With DFT-r2SCAN, we obtain for the Nᵢ defect in HfZrO₄ (HZO) [P-1] (atomically ordered alloy) (remark: the spin is unsure; a lower state may be missing) an unpaired electron count at charge +3 of 0.0, an unpaired electron count at charge +2 of 1, an unpaired electron count at charge +1 of 0.0, an unpaired electron count at charge -1 of 0.0 and a m_loc(N), q = +2, PAW-sphere projection of 0.52 Bohr magnetons.

With DFT-HSE06, we obtain for SH-for-N substitution in a suspended h-BN monolayer (remark: the conduction band edge is a weakly bound state; such values missed their lab check) a (+/0) level's depth below the conduction band minimum of 5.98 eV and a (0/−) level's depth below the conduction band minimum of -0.30 eV.

With DFT-r2SCAN, we obtain for the Ga_C defect in 4H-silicon carbide [P6₃mc] (lattice site of multiplicity 2 and Wyckoff letter b, bonded to 4 Si, bond lengths averaging 1.88 Å) (remark: the spin is unsure) an unpaired electron count at charge +3 of 2, an unpaired electron count at charge 0 of 1, an unpaired electron count at charge -1 of 0.0, a m_loc(Ga), q = +3, PAW-sphere projection of 0.45 Bohr magnetons and a m_loc(Ga), q = 0, PAW-sphere projection of 0.23 Bohr magnetons.

With LAK on r2SCAN geometries, we obtain for a Zn atom (bonded to 4 O; 3.22 Å from the defect) at interstitial H (charge -1; as H on metal; nearest metals Zn at 1.6 Å, Zn at 1.8 Å, Zn at 2.6 Å, Ga at 2.9 Å and Zn at 3.2 Å) in a-Ga-Zn-O (cation ratio Ga:Zn = 1:5) (remark: such values missed their lab check; a learned potential made the glass; usually not the lowest form at this charge) a zinc-67 quadrupolar coupling C_Q of -19.4 MHz.

With r2SCAN on r2SCAN+rVV10 geometries, we obtain for a Cl atom (bonded to 2 Zr of the surface) of reacted SiCl4 (split into Cl3Si (on O and Zr) and Cl (on Zr)) on pristine monoclinic ZrO₂(-111) (areal coverage of 0.75 per square nanometer) (remark: other products may be lower) a Bader atomic charge q(Cl) in the electronic ground state of -0.72 e, a q_Bader(Cl) with the core hole (hole charge included) of 0.00 e and a Bader electrons gained by the adsorbate upon core-hole creation (overestimates the charge transfer) of 0.23.

With r2SCAN+rVV10, we obtain for the reaction Mo(CO)6 → Mo(CO)5* + CO at a full inhibitor layer of butylamine (bound by BuNH2 + OH* → C4H10N* + H2O; 3.6 per nm²) on amorphous Al₂O₃ surface with an OH density of 7.2 nm⁻² (cell footprint 1.11 nm²) (remark: an unconfirmed saddle; one patch of a glass that a learned potential made; the slab has a lower form) a Bader net atomic charge of the reacting O at the saddle point of -1.41 e, a Bader net atomic charge of the reacting Mo at the saddle point of 1.47 e and a Bader net atomic charge of the reacting C at the saddle point of 1.13 e.

Calculations on the H_O defect, a single H in place of O, in a-InGaZnO₄ (Ga–H–In bridge in charge state -1, Ga–H 1.69 Å, H–In 1.98 Å, min. H···O separation 2.40 Å) with DFT-r2SCAN (remark: a learned potential made the glass; this method's wavenumbers just missed their lab check) yield a highest harmonic vibrational frequency of H of 1593 cm⁻¹ and a Bader charge on H of -0.51 e.

With r2SCAN+rVV10//rev-vdW-DF2, we obtain for cyclo[C(CH3)CH2CH2CHCH] adsorbed on Ru(0001) (remark: the same calculation in rev-vdW-DF2 missed its lab check) a formation energy relative to CH₄(g) and H₂(g) of 4.31 eV.

With RPBE//r2SCAN+rVV10, we obtain for the removal of one surface atom as SCl2(g) on monolayer MoS2, after replacing 1.4 S per nm² by Cl (1.40 nm² cell) (remark: not checked against measurements; an upper bound) a ΔE_removal at the most favorable site found, with any ligands drawn from the surface of 4.68 eV.

Calculations on the reaction Ir(C2H4)(Cp)* → Ir(C2H4)* + (Cp)* on Ir(111) with rev-vdW-DF2 (remark: this method missed its lab check; the barrier may be far too high, as the path may not begin at the reactant's lowest pose; DFT didn't follow the whole path) yield an activation barrier relative to the adsorbed reactant of 0.75 eV.

With DFT-HSE06, we obtain for a Cuᵢ-Zn_Si pair in Si (silicon) (energetically preferred configuration in each charge state) (remark: the spin is unsure) a relaxation volume in charge state +1 with the Fermi level at the valence band maximum of 9.3 Å³, a relaxation volume ΔV_rel of the +1 charge state, Fermi energy at the conduction band edge of 6.4 Å³, a gradient of formation energy against tensile biaxial strain, (001) plane, charge +1, p-type limit (E_F at VBM) of -71 meV/%, a dE_f/dε for uniaxial stress ∥ [110] (ε > 0 in tension, q = +1, E_F = E_VBM, min. over orientations) of -68 meV/% and a max. dE_f/dε over orientations (uniaxial stress ∥ [110], tensile ε > 0, q = +1, E_F = E_VBM) of 2 meV/%.

Calculations on the gas-phase dissociative ionization e⁻ + Ru(allyl)(cod) → Ru(allyl)⁺ + cod + 2 e⁻ (cod: 1,5-cyclooctadiene) with B2GP-PLYP-D3(BJ)//ωB97X-D3(BJ) (remark: not checked against measurements) yield a 0 K thermochemical threshold energy of 9.95 eV.

With LC-ωPBE-D3(BJ)/SMD//B3LYP-D4, we obtain for the aqueous cleavage of the Si-H bond of SiHF2-H by water (3 further explicit waters, in pure water, associative path) (remark: this method missed its lab check; a structure keeps a stray imaginary mode) a free energy ΔG of the reaction intermediate referenced to infinitely separated reactants (adduct, 25 °C) of 17.9 kJ/mol.

With rev-vdW-DF2//PBE0-D3(BJ), we obtain for the gas-phase reaction Al(C2H5)2(EtCp) → Al(C2H5)2(CH3) + cyclo[C(CH2)CHCHCHCH] (remark: not checked against measurements) a 298 K enthalpy of reaction of 143.3 kJ/mol.

With RPBE, we obtain for a single Ru adatom on the Ta(110) surface whose outermost layer is one-quarter Ag (remark: the same calculation in r2SCAN+rVV10 missed its lab check on metal adatoms; the added element's arrangement is assumed) an energy change on adsorbing an isolated atom on the surface (negative if bound) of -6.028 eV.

With HSE06 on r2SCAN geometries, we obtain for an O atom (bonded to 3 Ga; 3.72 Å from the defect) at an O vacancy holding one H (charge -1; as H on metal; the missing O was bonded to 1 In and 2 Ga; nearest metals Ga at 1.7 Å, In at 1.8 Å, Ga at 2.3 Å, Ga at 3.2 Å and Ga at 3.3 Å) in a-In–Ga–Zn–O with cation ratio In:Ga:Zn = 1:4:1 (remark: such values missed their lab check; a learned potential made the glass; metals trap two of the electrons, and in HSE06 such forms are almost never as stable as charge +1) a ¹⁷O NMR quadrupolar coupling parameter C_Q of 6.73 MHz.

With r2SCAN+rVV10, we obtain for one He atom in amorphous SiOCN network in which 11% of the atoms are hydrogen (simulation cell Si₄₀O₄₀N₁₈C₁₀H₁₄) (deepest energy well in a single cell, centered 2.69 Å from the closest atom of the undisturbed matrix, with a closest contact of 2.69 Å between He and H) (remark: not checked against measurements; the glass is a bond-switching model) an E_sol (vs. free gas, < 0 if bound) of -0.04 eV and a ZPE term in the dissolution energy of 0.01 eV.

Calculations on the reaction MoCl* + H* → Mo* + HCl* on Si-terminated tetragonal MoSi2(112) with rev-vdW-DF2 (remark: this method puts whole depositions too far uphill) yield a reaction energy with each species adsorbed separately of 2.38 eV.

Calculations on the Bᵢ defect in GaAl₇N₈ [Cm] (atomically ordered alloy) with DD-RSH-CAM (remark: a lower state may be missing; this method missed its lab check) yield a most positive stable charge state of 3 e.

Calculations on the band of the O-H stretch of OH bonded to Si (2 modes per cell) at the reacting site before the step O-H* + HfCl4 → O-HfCl3* + HCl on a-SiO₂ (4.1 OH/nm²) (cell covering 1.5 square nanometres) with r2SCAN+rVV10 (remark: such values missed their lab check in r2SCAN+rVV10; one small patch, and a learned potential made the glass) yield an intensity-weighted average harmonic wavenumber of 3847 cm⁻¹, an anharmonic wavenumber ν̃_anh (Morse approximation) of 3663 cm⁻¹ and a harmonic freq. (deuterated, H → D) of 2802 cm⁻¹.

With PBE0-D3(BJ)//ωB97X-D3(BJ), we obtain for the gas-phase DI process e⁻ + SiH₂(PH₃) → 2e⁻ + SiH₂⁺ + PH₃ (remark: not checked against measurements) a 0 K thermochemical threshold energy of 10.15 eV.

With LAK on r2SCAN geometries, we obtain for an O atom (bonded to 3 In and 1 Zn; 3.81 Å from the defect) at interstitial H (charge -1; as a hydroxyl; nearest metals In at 2.4 Å, In at 2.5 Å, In at 2.6 Å, In at 2.9 Å and In at 3.1 Å) in a-In–Ga–Zn–O with cation ratio In:Ga:Zn = 10:1:1 (remark: such values missed their lab check; a learned potential made the glass; it may ionize in a larger cell; metals trap two of the electrons, and in HSE06 such forms are almost never as stable as charge +1) a ¹⁷O NMR quadrupolar coupling parameter C_Q of 1.27 MHz.

Calculations on an isolated pair of neutral Ag and Tl atoms (lowest electronic state found, classical scattering by the repulsive part of the potential, by centre-of-mass energy) with scalar-relativistic PBE0 (remark: not checked against measurements) yield a transport cross section at 100 eV of 5.81 Å², a transport cross section at 300 eV of 3.80 Å², a transport cross section at 1000 eV of 2.18 Å² and a transport cross section at 3000 eV of 1.22 Å².

With DFT-r2SCAN, we obtain for an O_N-O_N pair in beta-silicon nitride (charge 0, C1 symmetry, atom: the defect's O with the shorter distance to its nearest Si, with 2 Si as neighbours) (remark: the structure may be metastable in r2SCAN) an on-site force constant along the stiffest axis (all other atoms fixed) of 61.6 eV/Å², a middle eigenvalue of the on-site force-constant matrix with all other atoms held fixed of 10.4 eV/Å² and a lowest eigenvalue of the single-atom Hessian (all other atoms frozen) of 7.23 eV/Å².

With DFT-HSE06, we obtain for the Co_Al defect in AlN (aluminum nitride) (energetically preferred configuration in each charge state) (remark: not checked against measurements) a lowest diagonal component of the elastic dipole tensor in its principal axes, for charge state +1 and a Fermi level at the valence band edge (positive if it swells the crystal) of -1.8 eV, an elastic dipole tensor, middle principal component, q = +1, E_F at VBM, positive if the defect expands the lattice of -1.8 eV and a most positive principal value of the elastic dipole tensor for charge state +1, Fermi level pinned at the VBM (positive for an expansive defect) of 7.1 eV.

Calculations on a Si atom (bonded to 2 N and 2 C) of intact adsorbed SiMe2(NMe2)2 on clean TiN(100) surface (areal coverage of 0.86 per square nanometer) with RPBE ΔSCF on r2SCAN+rVV10 geometries (remark: not checked against measurements; the hole is probably overscreened in this small cell) yield a core-level Si 2p3/2 binding-energy shift (relative to Si bonded to 2 N and 2 C in gaseous SiMe2(NMe2)2, after adding the adsorbate-free surface's work function) of -0.27 eV.

Calculations on the gas-phase dissociative ionization e⁻ + HfPhCl3 → HfPhCl2⁺ (rearranged) + Cl + 2 e⁻ with ωB97M-V//ωB97X-D3(BJ) (remark: not checked against measurements) yield a 0 K thermochemical threshold energy of 12.02 eV.

With RPBE + a Boltzmann size-effect model, we obtain for MgAu₂Ga [P6₃/mmc] (monocrystalline, zero surface specularity, mean over crystallographic orientations) (remark: not checked against measurements; its bulk resistivity comes from a calculation that missed its lab check) a line resistivity at 295 K (5 nm CD, aspect ratio 1) of 54.3 uOhm cm, a line resistivity at 295 K (10 nm CD, aspect ratio 1) of 34.8 uOhm cm, a line resistivity at 295 K (20 nm CD, aspect ratio 1) of 24.8 uOhm cm and a line resistivity at 295 K (50 nm CD, aspect ratio 1) of 18.9 uOhm cm.

Calculations on the aqueous oxidation of the Si-As bond of Si(OH)3-AsH2 (a cluster model of arsenic-doped silicon) by peracetic acid (3 more waters included explicitly, 1 mol dm⁻³ etchant, oxidation proceeds stepwise) with r2SCAN-D4/SMD//B3LYP-D4 (remark: this method missed its lab check; the change with temperature is unreliable; B3LYP-D4 and ωB97M-V disagree, so the saddle may be misplaced) yield a log10 of the pseudo-first-order Eyring rate constant per bond in s⁻¹ at 80 °C and 1 mol/L etchant of 5.4.

Calculations on the reaction Si-H* + Ge2H6 → Si-GeH2(GeH3)* + H2 on (2×1)-reconstructed Si₀.₅Ge₀.₅(100) with each dimer atom capped by one H (cell footprint 1.22 nm²) with optB88-vdW//r2SCAN+rVV10 (remark: not checked against measurements; one random arrangement of the alloy) yield an adsorbed-product state energy with respect to the isolated reactants of -0.66 eV, an overall reaction energy, separated reactants to separated products of -0.59 eV and a ΔE_des (gaseous product) of 0.07 eV.

With PBE0-D3(BJ)//ωB97X-D3(BJ), we obtain for Rh(acac) + SiH₂Cl₂ → Rh(SiH₂Cl)(acac)Cl (oxidative addition, gas phase) (acac: acetylacetonate) (remark: the same calculation in ωB97M-V missed its lab check on transition metals' reaction enthalpies; a ground state's spin is unsure) a H(products) − H(reactants) at 298 K of -156.2 kJ/mol.

With r2SCAN ΔSCF on r2SCAN+rVV10 geometries, we obtain for a C atom (in C6H15InN; bonded to 3 H and In) of reacted (3-dimethylaminopropyl)dimethylindium (split into C6H15InN (on Cu) and CH3 (on Cu)) on bare Cu(111) (coverage 1.14 per nm²) (remark: its lab check passed, but had no case like this; other products may be lower) a BE(C 1s) relative to the Fermi edge with single-line experimental calibration of 283.37 eV.